DFT results

Task: estimate the rev-vdW-DF2 result for the reaction SiHOC(CF3)(CHC(CF3)(O))* → hfac* + SiH* on Rh(111) (hfac: hexafluoroacetylacetonate).
Answer: O-Si separation at the saddle point for the dissociating bond 2.35 Å, ν_imag of the transition state (magnitude, slab frozen) 137 cm-1, net Bader charge on the adsorbate in the activated complex -0.10 e and E_ZPE(TS) − E_ZPE(IS) -0.04 eV

Q: What does rev-vdW-DF2 give for the decomposition of adsorbed SiIOC(CH₃)(CHC(CH₃)(O)) to adsorbed acetylacetonate and adsorbed SiI on the ruthenium/silicon-terminated (110) face of RuSi in the CsCl structure (acac: acetylacetonate)?
A: The O-Si separation at the saddle point for the dissociating bond is 2.83 Å, the ν_imag of the transition state (magnitude, slab frozen) is 37 cm-1, the net Bader charge on the adsorbate in the activated complex is -1.05 e and the E_ZPE(TS) − E_ZPE(IS) is -0.02 eV.

Q: What does rev-vdW-DF2 give for the dissociation of SiH₂OC(CH₃)(CHC(CH₃)(O))* into acac* and SiH₂* on Si-terminated IrSi(011) (b < a < c setting) (acac: acetylacetonate) (remark: the saddle is mainly another motion than the bond's breaking)?
A: The O-Si separation at the saddle point for the dissociating bond is 1.89 Å, the ν_imag of the transition state (magnitude, slab frozen) is 17 cm-1, the net Bader charge on the adsorbate in the activated complex is -0.25 e and the E_ZPE(TS) − E_ZPE(IS) is -0.06 eV.

Q: What does rev-vdW-DF2 give for the reaction SiO* → O* + Si* on Mo(110)?
A: The O-Si separation at the saddle point for the dissociating bond is 2.13 Å, the ν_imag of the transition state (magnitude, slab frozen) is 208 cm-1, the net Bader charge on the adsorbate in the activated complex is -1.05 e and the E_ZPE(TS) − E_ZPE(IS) is -0.03 eV.